First-principles data

r²SCAN predicts that CuTl₅ [P4/mmm] has a cell volume per atom of 26.3 Å³ per atom.